DFT results

At the PET-MAD-S 1.6 (machine-learned potential) level, tetragonal LaPdGe$_{2}$Si (space group No. 107) shows a lowest Γ-point phonon frequency excluding acoustic modes (imaginary reported as negative) of 90.44 cm^-1.

At the GGA-PBEsol level, trigonal BaMgAu$_{2}$Si$_{2}$ (space group No. 164) shows a lowest Γ-point phonon frequency excluding acoustic modes (imaginary reported as negative) of 60.22 cm^-1, a ρ$_{ph}$(300 K) in the ab plane of 31.83 μΩ-cm, an electron-phonon coupling constant λ of 0.913 and an electron mean free path at 300 K of 5.015 nm.

At the r²SCAN level, rhombohedral Mo$_{2}$Si$_{3}$C$_{5}$ (space group No. 160) shows a lowest Γ-point phonon frequency excluding acoustic modes (imaginary reported as negative) of 77.95 cm^-1.

According to SevenNet-l3i5 (machine-learned potential), tetragonal LaTi$_{2}$Si$_{2}$N (space group No. 139) has a lowest Γ-point phonon frequency excluding acoustic modes (imaginary reported as negative) of -66.34 cm^-1.

At the GGA-PBEsol level, MgTl2Se4 (space group P-42m) shows a lowest Γ-point phonon frequency excluding acoustic modes (imaginary reported as negative) of 35.43 cm^-1, a κ$_{l}$,avg (300 K) of 2.443 W/(m K), a κ$_{L}$ perpendicular to c at 300 K of 2.811 W/(m K) and an average lattice thermal conductivity of the isotopically pure crystal at 300 K of 2.467 W/(m K).

According to DFT-LDA, monoclinic CdAt$_{3}$ (space group No. 5) has a lowest Γ-point phonon frequency excluding acoustic modes (imaginary reported as negative) of 25.44 cm^-1.

According to HSE, tetragonal Fr$_{5}$CuO$_{2}$Te (space group No. 123) (biaxial ε$_{∥}$ = -3%, (110) plane) has a lowest Γ-point phonon frequency excluding acoustic modes (imaginary reported as negative) of 24.72 cm^-1.

At the HSE level, rhombohedral TiWC$_{2}$ (space group No. 160) shows a lowest Γ-point phonon frequency excluding acoustic modes (imaginary reported as negative) of 210.1 cm^-1.